DFT results

Q: What does r²SCAN give for Al4Pr3Si6 [P-3m1]?
A: The bulk modulus K is 81 GPa.

Q: What does r²SCAN give for Cu2P7 [C2/m]?
A: The bulk modulus K is 78 GPa.

Q: What does r²SCAN give for ZnPr6N4 [Cmcm]?
A: The bulk modulus K is 88 GPa.

Task: estimate the r²SCAN+rVV10 result for Ag3TeSe4 [Cmmm].
Answer: bulk modulus K 75 GPa

Task: estimate the r²SCAN result for Tm2MoO6 [C2/c].
Answer: bulk modulus K 139 GPa

Task: estimate the r²SCAN+rVV10 result for In3ZnBa2 [Cm].
Answer: bulk modulus K 35 GPa

Task: estimate the r²SCAN result for SnZr6Mg [P-6m2].
Answer: bulk modulus K 95 GPa

Task: estimate the r²SCAN result for SnZnN2 [Pmc21].
Answer: bulk modulus K 153 GPa